Calculations on B2 LuHg with PBE+D3(BJ) yield an electronic density of states near the Fermi level (within about 0.2 eV) of 0.672 states/eV per atom and an average Fermi velocity of 5.396 10⁵ m/s.
With MACE-MPA-0 (machine-learned potential), we obtain for O6RuSnSr2 (space group P4/mmm) an atomic volume of 13.3 Å^3/atom.
Calculations on ordered Ga$_{0.75}$Al$_{0.25}$P (space group Cm, #8) with r2SCAN (remark: doubtful) yield a m$_e$* of 0.33 m_e.
Calculations on SrPbRhO$_4$ (space group I4mm, #107) with PBEsol yield an atomic volume of 13.6 Å^3/atom.
Calculations on a nanosheet of ordered WSe$_{1.5}$S$_{0.5}$ with PBE (remark: doubtful) yield an ionisation energy of 5.37 eV.
With PBEsol, we obtain for SrZrO$_3$ (SZO) (space group P4/mbm, #127) a relative total energy (Pm$\bar{3}$m phase taken as zero) of -36.01 meV/atom.
Calculations on ScAlNb$_2$O$_8$ (space group C222, #21) with r2SCAN (remark: doubtful) yield a harmonic mean of the directional hole effective masses of 3.397 m_e.
With PBE+D3(BJ), we obtain for ZrPtSe4 (space group P-3m1) (-1% uniaxial strain along [11-20]) a lattice constant a of 3.728 Å, a c lattice constant of 11.11 Å, a D$_{calc}$ of 7.528 g/cm3, a mean NN distance of 2.597 Å, a minimum distance from Pt to its nearest neighbors of 2.510 Å and a maximum first-shell Pt–neighbour separation r$_{max}$ of 2.516 Å.